The B(Ga)–Ga(As) center in GaAs (charge -1, spin 1/2, about Cs symmetry) was studied in HSE06, where its total spin population on the As atoms equals 0.38 electrons, its total spin population on the B atoms equals 0.00 electrons and its total spin population on the Ga atoms equals 0.63 electrons.
Within HSE06, the As(Ge)–N(O) center in rutile GeO₂ (P4₂/mnm, no. 136) (charge +1, spin 1/2, about Cs symmetry) is found to have a total spin population on the As atoms of -0.01 electrons, a total spin population on the Ge atoms of -0.01 electrons, a total spin population on the N atoms of 0.89 electrons and a total spin population on the O atoms of 0.13 electrons.